Computed values

Task: estimate the rev-vdW-DF2 on r2SCAN+rVV10 geometries result for one H2O molecule in porous organosilicate glass (SiCOH) with a CH3:Si ratio of 2:3 (Si27C18O45H54 model) (at one cell's lowest site, centred 2.77 Å from the nearest atom of the undisturbed glass, closest contact H to O 2.15 Å) (remark: not checked against measurements; the glass is a bond-switching model).
Answer: insertion energy (from the gas phase, negative when bound) -0.43 eV

Q: What does rev-vdW-DF2 on r2SCAN+rVV10 geometries give for one He atom in vitreous Si4O5N2 (at one cell's lowest site, centred 2.78 Å from the nearest atom of the undisturbed glass, closest contact He to O 2.80 Å) (remark: not checked against measurements; a learned potential made the glass)?
A: The insertion energy (from the gas phase, negative when bound) is -0.03 eV.

Task: estimate the RPBE on r2SCAN geometries result for Cu on Ta's site in Ta4N3 (I4/mmm) (an ordered alloy, the lowest of the inequivalent sites) (remark: not checked against measurements).
Answer: Cu impurity formation energy, referenced to bulk Cu and bulk Ta 1.51 eV

Q: What does r2SCAN+rVV10 on r2SCAN geometries give for interstitial Tl in amorphous SiO2 (charge 0, mean over cells' lowest sites) (remark: not checked against measurements; a learned potential made the glass)?
A: The insertion energy relative to bulk Tl is 1.66 eV and the solution energy relative to a free thallium atom is -0.69 eV.

Q: What does rev-vdW-DF2 on r2SCAN+rVV10 geometries give for one He atom in vitreous TiO2 (at one cell's lowest site, centred 2.49 Å from the nearest atom of the undisturbed glass, closest contact He to O 2.52 Å) (remark: not checked against measurements; a learned potential made the glass)?
A: The insertion energy (from the gas phase, negative when bound) is 0.13 eV.

Task: estimate the r2SCAN result for interstitial Rh in amorphous Al2O3 (charge +3, Fermi level at mid-gap, mean over cells' lowest sites) (remark: not checked against measurements; a learned potential made the glass).
Answer: insertion energy relative to bulk Rh 5.40 eV and solution energy relative to a free rhodium atom -0.01 eV

Task: estimate the PBEsol on rescaled r2SCAN geometries result for C_i in tantalum nitride (TaN) (P-6m2) (most stable site, C taken from CH4 with release of H2) (remark: not checked against measurements).
Answer: solution energy E_sol excluding zero-point energy 7.01 eV and energy of solution corrected for zero-point vibrations using r2SCAN frequencies 6.50 eV

Task: estimate the r2SCAN result for Ar_i in copper (Cu) (Fm-3m) (most stable site, Ar takes a site of Cu and pushes that atom out, Ar next to 13 Cu, host Cu displaced off the lattice sites, Ar taken from Ar gas) (remark: not checked against measurements; the small cell strains the interstitial, raising its energy).
Answer: solution energy E_sol excluding zero-point energy 9.17 eV and dissolution energy including zero-point vibrational energy 9.21 eV

Task: estimate the r2SCAN on r2SCAN+rVV10 geometries result for one N2 molecule in vitreous Si3N4 (at one cell's lowest site, centred 2.61 Å from the nearest atom of the undisturbed glass, closest contact N to Si 2.21 Å) (remark: not checked against measurements; a learned potential made the glass; for the intact gas, which may also react with the glass).
Answer: insertion energy (from the gas phase, negative when bound) 0.94 eV

Task: estimate the DD-PBE0 on r2SCAN geometries result for interstitial Au in amorphous As2Se3 (charge +3, Fermi level at mid-gap, mean over cells' lowest sites) (remark: not checked against measurements; a learned potential made the glass; the guest binds to a flaw of the glass in some cells).
Answer: solution energy relative to a free gold atom -1.04 eV

Q: What does r2SCAN+rVV10 on rescaled r2SCAN geometries give for H_i in titanium diboride (TiB2) (P6/mmm) (most stable site, H next to 1 B and 3 Ti, H taken from H2 gas) (remark: not checked against measurements)?
A: The solution energy E_sol excluding zero-point energy is 1.50 eV and the energy of solution corrected for zero-point vibrations using r2SCAN frequencies is 1.61 eV.

Q: What does PBE0-D3(BJ) on r2SCAN+rVV10 geometries give for one triplet O2 molecule in CH2-bridged OSG (SiCOH) with CH2 at 25% of the bridging sites (modeled as Si32C16O48H32) (at one cell's lowest site, centred 3.05 Å from the nearest atom of the undisturbed glass, closest contact O to H 2.65 Å) (remark: not checked against measurements; the glass is a bond-switching model; the search can miss sites where the gas takes an electron or reacts)?
A: The insertion energy (from the gas phase, negative when bound) is -0.22 eV.